DFT results

When the dissociation step *CHCCHC → *CHCCH + *C on the (100) facet of Rh is calculated with harmonic transition-state theory on RPBE//rev-vdW-DF2, the log10 kf(200 °C) in s⁻¹ is 4.0, the log10 kf(300 °C) in s⁻¹ is 5.6, the log10 kf(400 °C) in s⁻¹ is 6.8 and the base-10 logarithm of the per-site reverse rate constant in s⁻¹ at 300 °C and unit coverages is 2.3.

When the surface reaction Mo((CH3)3CN)(N(CH3)2)2(ad) → Mo(N(CH3)2)2(ad) + (CH3)3CN(ad) on the Mo5Si3(110) surface terminated by Si is calculated with harmonic transition-state theory on RPBE//rev-vdW-DF2 (remark: no saddle was found on the path), the log10 kf(200 °C) in s⁻¹ is 8.1, the log10 kf(300 °C) in s⁻¹ is 9.1, the log10 kf(400 °C) in s⁻¹ is 9.8 and the base-10 logarithm of the per-site reverse rate constant in s⁻¹ at 300 °C and unit coverages is -1.1.

When the surface reaction CH2NC(CH3)NCH_ads → CHNC(CH3)NCH_ads + H_ads on RuAl(110), Al/Ru termination is calculated with harmonic transition-state theory on RPBE//rev-vdW-DF2, the log10 kf(200 °C) in s⁻¹ is 12.0, the log10 kf(300 °C) in s⁻¹ is 12.2, the log10 kf(400 °C) in s⁻¹ is 12.4 and the base-10 logarithm of the per-site reverse rate constant in s⁻¹ at 300 °C and unit coverages is 8.3.

When cleavage of hydrogen from surface-bound CH2CHNCH2, with CH2NCHCH and H both staying adsorbed, on Ni2Al3(10-11) terminated by aluminum is calculated with harmonic transition-state theory on rev-vdW-DF2 (remark: this method missed its lab check on barriers), the log10 kf(200 °C) in s⁻¹ is 1.1, the log10 kf(300 °C) in s⁻¹ is 3.2, the log10 kf(400 °C) in s⁻¹ is 4.7, the base-10 logarithm of the per-site reverse rate constant in s⁻¹ at 300 °C and unit coverages is 4.2 and the log10 of the reactive sticking probability at 300 °C is 0.0.

When the reaction Co(acac)3* → Co(CH3C(O)CHC(CH2)O)(acac)2* + H* on Co/Si-terminated CoSi(100) precovered with 2.6 CH3 per nm² (1.56 nm² cell, acac: acetylacetonate) is calculated with harmonic transition-state theory on RPBE//rev-vdW-DF2 (remark: may be too fast, as any rise to the separated fragments isn't counted; the reactant is unbound in this method, so this means little), the log10 kf(200 °C) in s⁻¹ is 2.4, the log10 kf(300 °C) in s⁻¹ is 4.1 and the log10 kf(400 °C) in s⁻¹ is 5.3.

When the reaction Ir(MeCp)(chd)* → Ir(MeCp)* + chd* on Ir(211) precovered with 7.7 O per nm² (1.82 nm² cell, chd: 1,3-cyclohexadiene) is calculated with harmonic transition-state theory on optB88-vdW//rev-vdW-DF2 (remark: the same calculation in rev-vdW-DF2 missed its lab check on clean surfaces' barriers; an adsorbate's ring lies on the surface, and has nearly left its metal; an adsorbed state may be short-lived; the barrier may be far too high, as the path may not begin at the reactant's lowest pose; DFT didn't follow the whole path; may be too fast, as any rise to the separated fragments isn't counted), the log10 kf(200 °C) in s⁻¹ is 7.0, the log10 kf(300 °C) in s⁻¹ is 8.3 and the log10 kf(400 °C) in s⁻¹ is 9.2.

We ran harmonic transition-state theory on optB88-vdW//rev-vdW-DF2 on CH3CH2OH(ads) → CH2CH2OH(ads) + H(ads) on Mo(110) at a (CH3)3CN precoverage of 2.9 nm⁻² (1.75 nm² cell) (remark: the same calculation in rev-vdW-DF2 missed its lab check on clean surfaces' barriers) and found that its log10 kf(200 °C) in s⁻¹ is 1.7, its log10 kf(300 °C) in s⁻¹ is 3.5, its log10 kf(400 °C) in s⁻¹ is 4.7, its base-10 logarithm of the per-site reverse rate constant in s⁻¹ at 300 °C and unit coverages is 2.3 and its log10 of the reactive uptake coefficient at 300 °C, excluding site blocking by the layer is -7.4.

When the reaction Si3H8* → SiH3SiH2SiH2* + H* on Si-terminated IrSi(011) (axes b < a < c) precovered with 2.5 CH2CHCH2 per nm² (1.57 nm² cell) is calculated with harmonic transition-state theory on rev-vdW-DF2 (remark: this method missed its lab check on clean surfaces' barriers; it may split as it lands; the saddle has no imaginary mode on a rigid slab; the layer rearranges into a higher form than its reference, and a lower one may exist; the saddle is mainly another motion than the bond's breaking), the log10 kf(200 °C) in s⁻¹ is 7.4, the log10 kf(300 °C) in s⁻¹ is 8.3 and the log10 kf(400 °C) in s⁻¹ is 8.9.

When cleavage of SiH2Cl2* into SiHCl2* + H* on a CoSi2(111) slab terminated by Si and pre-covered by 3.6 CO per nm² (1.12 nm² cell) is calculated with harmonic transition-state theory on r2SCAN+rVV10//rev-vdW-DF2 (remark: the same calculation in rev-vdW-DF2 missed its lab check on clean surfaces' barriers), the log10 kf(200 °C) in s⁻¹ is 4.8, the log10 kf(300 °C) in s⁻¹ is 6.0, the log10 kf(400 °C) in s⁻¹ is 6.9, the base-10 logarithm of the per-site reverse rate constant in s⁻¹ at 300 °C and unit coverages is 1.9 and the log10 of the reactive uptake coefficient at 300 °C, excluding site blocking by the layer is -6.0.

When the reaction Al(CH3)2Cl* → Al(CH3)Cl* + CH3* on Al-terminated γ-TiAl(110) precovered with 17.5 Al per nm² (1.37 nm² cell) is calculated with harmonic transition-state theory on RPBE//rev-vdW-DF2 (remark: an adsorbed state may be short-lived; the barrier may be too high, as the path starts above the reactants' lowest state; may be too fast, as any rise to the separated fragments isn't counted), the log10 kf(200 °C) in s⁻¹ is 4.8, the log10 kf(300 °C) in s⁻¹ is 6.0 and the log10 kf(400 °C) in s⁻¹ is 6.9.

We ran harmonic transition-state theory on r2SCAN+rVV10//rev-vdW-DF2 on the surface reaction Hf(NH)Br3_ads → HfNBr3_ads + H_ads on HfN(100), Hf/N termination (remark: the same calculation in rev-vdW-DF2 missed its lab check on barriers) and found that its log10 kf(200 °C) in s⁻¹ is -5.2, its log10 kf(300 °C) in s⁻¹ is -2.0, its log10 kf(400 °C) in s⁻¹ is 0.2 and its base-10 logarithm of the per-site reverse rate constant in s⁻¹ at 300 °C and unit coverages is -1.6.

We ran harmonic transition-state theory on RPBE//rev-vdW-DF2 on the reaction SiH2Br2* → SiH2Br* + Br* on Mo/Si-terminated tetragonal MoSi2(110) (remark: it probably has a faster way to split; the saddle is mainly another motion than the bond's breaking) and found that its log10 kf(200 °C) in s⁻¹ is 10.5, its log10 kf(300 °C) in s⁻¹ is 10.8, its log10 kf(400 °C) in s⁻¹ is 11.0, its base-10 logarithm of the per-site reverse rate constant in s⁻¹ at 300 °C and unit coverages is 8.0 and its log10 of the reactive sticking probability at 300 °C is 0.0.

We ran harmonic transition-state theory on RPBE//rev-vdW-DF2 on the reaction Si2H6* → SiH3SiH2* + H* on Si-terminated NiSi2(111) precovered with 7.8 CO per nm² (1.15 nm² cell) (remark: the surface itself rearranges; the layer rearranges into a lower form than its reference; the layer has a lower arrangement that the search missed; counts from the reactant's rearranged layer; the top may be too high, as its layer is in a higher form than the reactant's; the layer is metastable; only an estimate, as no saddle converged; the reactant is unbound in this method, so this means little) and found that its log10 kf(200 °C) in s⁻¹ is 4.5, its log10 kf(300 °C) in s⁻¹ is 5.8 and its log10 kf(400 °C) in s⁻¹ is 6.7.

We ran harmonic transition-state theory on optB88-vdW//rev-vdW-DF2 on dissociation of adsorbed CH3OH into CH3O* and H* on Al-terminated ZrAl3(110) (D0₂₃ structure) (remark: the same calculation in rev-vdW-DF2 missed its lab check on barriers) and found that its log10 kf(200 °C) in s⁻¹ is 10.3, its log10 kf(300 °C) in s⁻¹ is 10.8, its log10 kf(400 °C) in s⁻¹ is 11.1, its base-10 logarithm of the per-site reverse rate constant in s⁻¹ at 300 °C and unit coverages is -1.9 and its log10 of the reactive sticking probability at 300 °C is 0.0.

When the dissociation of adsorbed CH3OH into adsorbed CH3 and adsorbed OH on Ru(10-15) bearing 1.8 acetylacetonate ligands per nm² (1.69 nm² cell, acac: acetylacetonate) is calculated with harmonic transition-state theory on rev-vdW-DF2 (remark: this method missed its lab check on clean surfaces' barriers; the barrier may be too high, as the path starts above the reactants' lowest state), the log10 kf(200 °C) in s⁻¹ is -6.9, the log10 kf(300 °C) in s⁻¹ is -3.4, the log10 kf(400 °C) in s⁻¹ is -1.0, the base-10 logarithm of the per-site reverse rate constant in s⁻¹ at 300 °C and unit coverages is -13.6 and the log10 of the reactive uptake coefficient at 300 °C, excluding site blocking by the layer is -7.6.

When CCHCHCHC* → CHCHCHC* + C* on the (101) facet of θ-CuAl2, Al/Cu-terminated is calculated with harmonic transition-state theory on RPBE//rev-vdW-DF2 (remark: the surface itself rearranges), the log10 kf(200 °C) in s⁻¹ is 3.6, the log10 kf(300 °C) in s⁻¹ is 5.3, the log10 kf(400 °C) in s⁻¹ is 6.5 and the base-10 logarithm of the per-site reverse rate constant in s⁻¹ at 300 °C and unit coverages is 9.3.

When AlH(hfac)* dissociation to AlH* + hfac* on the (111) face of copper (hfac: hexafluoroacetylacetonate) is calculated with harmonic transition-state theory on r2SCAN+rVV10//rev-vdW-DF2 (remark: the same calculation in rev-vdW-DF2 missed its lab check on barriers; a much lower path may exist), the log10 kf(200 °C) in s⁻¹ is -10.8, the log10 kf(300 °C) in s⁻¹ is -6.7, the log10 kf(400 °C) in s⁻¹ is -3.8 and the base-10 logarithm of the per-site reverse rate constant in s⁻¹ at 300 °C and unit coverages is 6.8.

We ran harmonic transition-state theory on r2SCAN+rVV10//rev-vdW-DF2 on the reaction Ti(N(CH3)2)2Cl2* + SiH3* → Ti(N(CH3)2)2Cl* + SiH3Cl* on Si/Ti-terminated Ti5Si3(0001) (remark: the same calculation in rev-vdW-DF2 missed its lab check on barriers; run without spin, with rev-vdW-DF2's change with spin added; the program warned about an electronic state; the barrier may be too low, as DFT didn't follow the whole path; the barrier may be far too high, as the path may not begin at the reactant's lowest pose) and found that its common logarithm of the rate constant of the forward reaction in s⁻¹ per site, at 200 °C and unit coverages is 1.8, its common logarithm of the rate constant of the forward reaction in s⁻¹ per site, at 300 °C and unit coverages is 3.8, its common logarithm of the rate constant of the forward reaction in s⁻¹ per site, at 400 °C and unit coverages is 5.1 and its base-10 logarithm of the per-site reverse rate constant in s⁻¹ at 300 °C and unit coverages is 4.8.

We ran harmonic transition-state theory on rev-vdW-DF2 on the reaction CH2CH(CH)O* → CH2CHO* + CH* on Pt(111) (remark: this method missed its lab check on barriers) and found that its log10 kf(200 °C) in s⁻¹ is 8.5, its log10 kf(300 °C) in s⁻¹ is 9.4, its log10 kf(400 °C) in s⁻¹ is 10.0 and its base-10 logarithm of the per-site reverse rate constant in s⁻¹ at 300 °C and unit coverages is -3.2.

When bond scission in SiF4* yielding SiF3* + F* on Si-terminated Mo3Si(110) after adsorption of an additional 14.8 Si atoms nm⁻² (1.35 nm² cell) is calculated with harmonic transition-state theory on RPBE//rev-vdW-DF2 (remark: the layer has a lower arrangement that the search missed; the reactant is unbound in this method, so this means little), the log10 kf(200 °C) in s⁻¹ is -3.6, the log10 kf(300 °C) in s⁻¹ is -1.0 and the log10 kf(400 °C) in s⁻¹ is 0.9.

When surface step Al(CH3CH(CH2)CH3)2(CH2CHCH2)* → Al(CH3CH(CH2)CH3)2* + CH2CHCH2*, NiAl(100), Al termination is calculated with harmonic transition-state theory on optB88-vdW//rev-vdW-DF2 (remark: the same calculation in rev-vdW-DF2 missed its lab check on barriers), the log10 kf(200 °C) in s⁻¹ is 9.8, the log10 kf(300 °C) in s⁻¹ is 10.4, the log10 kf(400 °C) in s⁻¹ is 10.8, the base-10 logarithm of the per-site reverse rate constant in s⁻¹ at 300 °C and unit coverages is 6.0 and the log10 of the reactive sticking probability at 300 °C is 0.0.

We ran harmonic transition-state theory on optB88-vdW//rev-vdW-DF2 on the fragmentation of surface-bound Ni(PF3)2 into Ni(PF3) and PF3 adsorbates on NiSi(010) (Ni and Si in the terminating layer, unit cell edges b < a < c) (remark: the same calculation in rev-vdW-DF2 missed its lab check on barriers) and found that its log10 kf(200 °C) in s⁻¹ is 6.5, its log10 kf(300 °C) in s⁻¹ is 7.6, its log10 kf(400 °C) in s⁻¹ is 8.3 and its base-10 logarithm of the per-site reverse rate constant in s⁻¹ at 300 °C and unit coverages is 2.9.

We ran harmonic transition-state theory on RPBE//rev-vdW-DF2 on the reaction SiBr(CH3)2* → Si(CH3)2* + Br* on W(110) and found that its log10 kf(200 °C) in s⁻¹ is 11.0, its log10 kf(300 °C) in s⁻¹ is 11.2, its log10 kf(400 °C) in s⁻¹ is 11.3 and its base-10 logarithm of the per-site reverse rate constant in s⁻¹ at 300 °C and unit coverages is -13.7.

When cleavage of SiH3Cl* into SiH3* + Cl* on a TaSi2(10-12) slab terminated by Si and pre-covered by 7.9 CH3 per nm² (1.53 nm² cell) is calculated with harmonic transition-state theory on RPBE//rev-vdW-DF2 (remark: the surface itself rearranges; an adsorbed state may be short-lived; it may split as it lands; the layer has a lower arrangement that the search missed; the barrier may be far too high, as the path may not begin at the reactant's lowest pose; the saddle has no imaginary mode on a rigid slab; further bonds break past the saddle; the reactant is unbound in this method, so this means little), the log10 kf(200 °C) in s⁻¹ is 1.7, the log10 kf(300 °C) in s⁻¹ is 3.6 and the log10 kf(400 °C) in s⁻¹ is 4.9.